Simulation summary

1. AuAlSSe [Pmm2]: r²SCAN+rVV10 computed energy gap 0.20 eV
2. Co3Pt2Ni3 [P-4m2], +1.6% (001) biaxial strain: SevenNet-l3i5 (machine-learned potential) energy relative to the unstrained structure 5.188 meV per atom, average in-plane normal stress (+ tensile, − compressive) 4.062 GPa
3. Ti3NiSi4 [Pmc21], -1% biaxial strain in the (001) plane: PET-MAD-S 1.6 (machine-learned potential) energy relative to the unstrained structure 2.081 meV per atom, average in-plane normal stress (+ tensile, − compressive) -2.368 GPa
4. FePtNi6 [P4/mmm], +3.38% shear, axes [100] and [001]: DFT (LDA) net magnetization 0.81 Bohr magnetons per atom
5. delafossite PdCoO2 [R-3m]: DFT-PBEsol (remark: doubtful) density of states N(E) averaged over approximately EF ± 0.2 eV 0.223 states/eV per atom
6. Sc3In2N5 [C2/m]: DFT-PBE electron effective mass 0.52 m_0
7. MgAl2HfO6 [P4/mmm]: r²SCAN+rVV10 compression modulus 225 GPa
8. ThAu2Al2 [P4/nmm]: DFT (r2SCAN) lattice parameter a 4.397 Å, lattice constant c 10.41 Å, density 11.22 g/cm³, nearest-neighbor distance averaged over all atoms 2.699 Å, smallest first-neighbour distance of thorium 3.337 Å, d_max from Th to its first coordination shell 3.432 Å
9. ordered Mg0.5Cd0.5Te [I-42d]: PBE0 computed minimum direct energy gap 3.038 eV
10. NbWS4 [P-6m2], +2% uniaxial strain along [11-20]: PBE+D3(BJ) density of states N(E) averaged over approximately EF ± 0.2 eV 0.430 states/eV per atom, energy relative to the unstrained structure 4.281 meV per atom, tension-positive uniaxial stress 3.702 GPa
11. Na2O [Fm-3m], -1.2% uniaxial strain along [111]: DFT (LDA) (remark: without LO-TO splitting) ω_max(Γ) 323 1/cm
12. ordered Mg0.6Zn0.4O [R-3m], -1.5% [0001] uniaxial strain: DFT-PBE lattice parameter a 3.040 Å, lattice constant c 36.54 Å, density 4.831 g/cm³, nearest-neighbor distance averaged over all atoms 2.129 Å, smallest first-neighbour distance of magnesium 2.111 Å, d_max from Mg to its first coordination shell 2.130 Å